Calculated properties

Q: What does LAK on r2SCAN geometries give for an In atom (bonded to 5 O at 2.02 to 2.32 Å) in non-crystalline In-Ga oxide of metal composition In:Ga = 3:1 (melt-quench model no. 6, without defects) (remark: such values missed their lab check, which had only other elements; a learned potential made the glass)?
A: The ¹¹⁵In quadrupolar coupling constant C_Q is 271 MHz.

Q: What does LAK on r2SCAN geometries give for an In atom (bonded to 6 O; 2.68 Å from the defect) at interstitial H (charge -1; as a hydroxyl; nearest metals Ga at 2.3 Å, Zn at 2.6 Å, In at 2.7 Å, Ga at 2.7 Å and Ga at 3.0 Å) in amorphous In-Ga-Zn oxide (In:Ga:Zn = 3:2:1) (remark: such values missed their lab check, which had only other elements; a learned potential made the glass; it may ionize in a larger cell; metals trap two of the electrons, and in HSE06 such forms are almost never as stable as charge +1)?
A: The ¹¹⁵In quadrupolar coupling constant C_Q is 155 MHz.

Q: What does r²SCAN give for an In atom (bonded to 5 O; to 6 O without the defect; 2.56 Å from the defect) at an O vacancy holding one H (charge +1; as H on metal; the missing O was bonded to 3 In and 1 Zn; nearest metals In at 2.1 Å, In at 2.2 Å, In at 2.6 Å, Zn at 3.3 Å and In at 3.4 Å) in non-crystalline In-Zn oxide of metal composition In:Zn = 5:1 (remark: such values missed their lab check, which had only other elements; a learned potential made the glass)?
A: The ¹¹⁵In quadrupolar coupling constant C_Q is -311 MHz and the electric field gradient asymmetry parameter is 0.65.

Task: estimate the r2SCAN with semicore states result for an In atom (bonded to 6 O at 2.16 to 2.24 Å) in amorphous In-Ga oxide (In:Ga = 2:1) (defect-free, quenched sample 3) (remark: such values missed their lab check, which had only other elements; a learned potential made the glass).
Answer: ¹¹⁵In quadrupolar coupling constant C_Q -85 MHz